First-principles data

Q: What does PBEsol give for Cu3Ag (space group Pmm2)?
A: The formation energy is 0.10 eV/atom.

Q: What does PBEsol give for hexagonal TiIrGa (space group P6_3/mmc, #194)?
A: The elastic constant C33 is 311.9 GPa, the elastic constant C44 is 26.96 GPa, the Poisson's ratio (Hill average) is 0.375, the longitudinal speed of sound in a polycrystal is 4.834 km/s, the transverse speed of sound in a polycrystal is 2.163 km/s and the elastic Debye temperature is 298.3 K.